Relaxed structures from a DFT study of the reaction OH* → H* + O* on Ru/Si-terminated CsCl-type RuSi(110) precovered with 13.4 O per nm²

They can include metastable forms and reference structures, such as a clean host or a free molecule. Learned potentials proposed many of the starting structures, and made any amorphous part.

A slab (O13Ru32Si32), relaxed in rev-vdW-DF2 with the first 32 atoms held:
77
Lattice="10.1525 0 0 -3.3842 9.5719 0 0 0 22.5" pbc="T T F"
Ru 0.846 1.196 6
Si 3.384 1.196 6
Ru 5.922 1.196 6
Si 8.46 1.196 6
Si 0 3.59 6
Ru 2.538 3.59 6
Si 5.076 3.59 6
Ru 7.614 3.59 6
Ru -0.846 5.982 6
Si 1.692 5.982 6
Ru 4.23 5.982 6
Si 6.768 5.982 6
Si -1.692 8.375 6
Ru 0.846 8.375 6
Si 3.384 8.375 6
Ru 5.922 8.375 6
Si 0 0 8.072
Ru 2.538 0 8.072
Si 5.076 0 8.072
Ru 7.614 0 8.072
Ru -0.846 2.393 8.072
Si 1.692 2.393 8.072
Ru 4.23 2.393 8.072
Si 6.768 2.393 8.072
Si -1.692 4.786 8.072
Ru 0.846 4.786 8.072
Si 3.384 4.786 8.072
Ru 5.922 4.786 8.072
Ru -2.538 7.179 8.072
Si 0 7.179 8.072
Ru 2.538 7.179 8.072
Si 5.076 7.179 8.072
Ru 5.927 1.205 10.042
Ru 7.626 3.575 10.029
Ru -0.863 5.977 10.036
Ru 5.927 8.438 10.038
Ru 0.888 1.216 10.076
Si 5.125 3.532 10.091
Ru 2.53 3.634 10.069
Si 6.821 5.939 10.098
Si 1.618 6.018 10.109
Ru 4.215 6.024 10.123
Ru 0.843 8.38 10.051
Si 3.344 8.424 10.092
Si -0.013 3.643 10.159
Si -1.646 8.34 10.155
Si 8.45 1.247 10.327
Si 3.426 1.1 10.368
Ru 5.926 4.75 12.029
Ru 7.444 7.234 12.04
Si 1.846 2.238 12.078
Ru 2.505 7.219 12.092
Si 9.984 0.11 12.178
Ru -0.502 2.528 12.208
Ru 4.206 2.669 12.171
Ru 1.037 4.784 12.229
Ru -1.041 9.255 12.25
Ru 4.214 9.329 12.156
Si 3.446 4.924 12.341
Si 5.023 7.063 12.267
O 7.51 5.445 13.108
O 3.87 0.974 13.336
O 8.039 1.562 13.334
O 5.852 3.148 13.295
O 1.014 6.538 13.251
O 2.619 8.871 13.301
O 4.273 5.996 13.479
O -2.84 8.991 13.513
O -0.336 4.082 13.572
Si -0.194 7.517 13.942
Si 4.962 0.166 14.242
Si 6.943 2.378 14.24
Si -1.614 4.891 14.236
O -1.001 6.314 14.843
O 5.977 1.248 15.018
O 7.733 3.641 15.018
O 0.685 8.546 14.974
